Computed values

Formula	Case	Theory	Remark	Result
loss of one H atom from adsorbed HCOOH to the Ir(111) surface, leaving COOH* and H*, at a CO precoverage of 3.9 per nm²	in-plane cell area 1.03 nm²	RPBE//rev-vdW-DF2	not checked against measurements	Δ$_r$E for separately adsorbed species -0.30 eV
reaction Ru(acac)2(CO)2* → Ru(acac)2(CO)* + CO* on Al/Ru-terminated RuAl(110)	acac: acetylacetonate	optB88-vdW//rev-vdW-DF2	this method puts whole depositions too far uphill	Δ$_r$E for separately adsorbed species -1.36 eV
bare GaN(10-10)	reaction TiCl4 → TiCl3* + Cl* (dissociative adsorption), in-plane supercell area of 0.99 nm²	HSE06-D3(BJ)//r2SCAN+rVV10	not checked against measurements; other bonds change too	reaction energy ΔE (separated reactants → product) -3.82 eV
Si0.5Ge0.5(100)-(2×1), with one H on each dimer atom	etch step (*Ge)(*Si)SiH2 → the surface without it + SiH2(g) (SiH2 leaving; once the site has reacted with 1 H2), at the Si that starts bonded to H at 1.49, H at 1.49, Si at 2.35 and Ge at 2.39 Å, whose 2.39 Å bond breaks, whose 2.35 Å bond breaks, 1.22 nm² cell	r2SCAN+rVV10	this method missed its lab check on desorption; one random arrangement of the alloy	reaction energy (products separated) 4.79 eV